Computed values

## GeNO2 [#6], neutral germanium-site vacancy (V_{Ge}) (site 1 of 2), 32-atom cell
evGW0@r2SCAN results
remark: doubtful
theoretical largest energy gap near the Fermi level: 3.739 eV

## CsAsH2 [Cm]
DFT (PBEsol) results
cell volume per atom: 25.2 Å3/atom

## CoPdNi2 (11-20) surface [#156], 3.9 Å film
PBEsol+DMFT results
largest screened d-shell local moment in the paramagnetic phase: 1.792 μB
largest instantaneous d-electron local moment: 1.949 μB

## CuZn2Al, (100)-oriented film, about 9 Å thick (on the ordered crystal's own axes), with Au for the outermost Al
MS-PBEl results
theoretical band gap Eg: 0.00 eV

## Pd13Te3 [Fd-3m], Br substituting for Te (site 2 of 2), 1 in 6
DFT-LDA results
remark: doubtful: it includes the strain energy of another functional's geometry
substitution energy: 1.22 eV

## KAg2PSe4 [I-42m], (100) surface, 10.3 Å film
r2SCAN meta-GGA results
theoretical band gap Eg: 1.32 eV

## Zr2PtPdAl2 [#187], neutral zirconium-site vacancy (V_{Zr}), 36-atom cell
HSE12 results
average DOS within approximately ±0.4 eV of the Fermi level: 0.473 states/eV per atom

## V2Au [#69]
HSE06 hybrid DFT results
Debye temperature from elastic wave velocities: 325.8 K

## Sr4O3F2 (001) surface [#12], 15.3 Å film
HSE12 results
theoretical band gap Eg: 4.90 eV

## Be2Zn3S3Se2 [#160], neutral sulfur-site vacancy (V_{S}) (next to 1 Be and 3 Zn), 40-atom cell
r2SCAN meta-GGA results
mean radial shift ⟨Δr⟩ of the defect's first neighbours (negative if inward): -0.224 Å
maximum host-atom displacement: 0.369 Å

## In5P4As [I-4], neutral In vacancy (next to 1 As and 3 P), 30-atom cell
PBEsol+SOC results
remark: doubtful: the moment doesn't fit the electron count, so bands are partly filled on this k-mesh
total magnetization of the cell: 1.742 μB
largest atomic spin magnetic moment: 0.232 μB
largest magnitude of the atomic orbital moment μL: 0.001 μB

## chalcopyrite silver aluminum telluride, substitutional chlorine on the tellurium site (Cl_{Te}), 1 in 16
MACE-MPA-0 (machine-learned potential) results
substitution energy: -0.27 eV

## Ba4Zn3Ge [Pmm2], Sn substituting for Ge, 1 in 4
r2SCAN+D3(BJ) results
remark: doubtful: it includes the strain energy of another functional's geometry
substitution energy: -0.21 eV

## TiTaNbRh [#216]
GAM results
average DOS within approximately ±0.2 eV of the Fermi level: 1.022 states/eV per atom
Fermi velocity averaged over the Fermi surface: 2.683 10⁵ m/s

## Zr3Co2PtAl3 [P-62m], (10-10) surface, 18.0 Å film
HSE03 results
theoretical band gap Eg: 0.00 eV

## Ba3Ca [#225], neutral barium-site vacancy (V_{Ba}) (next to 4 Ba and 4 Ca), 32-atom cell, Ba-rich
DFT (PBEsol) results
energy of formation: 0.85 eV